First-principles data

trigonal InPd6Gd2 in P-3m1, No. 164, uniaxially strained by -1.5% along [0001] | HSE06 hybrid DFT | theoretical band-gap energy 0.00 eV
cubic Ni7Rh in Fm-3m, No. 225, -2.4% (001) biaxial strain, out-of-plane dimension fixed | DFT-LDA | magnetization M 0.49 Bohr magnetons per atom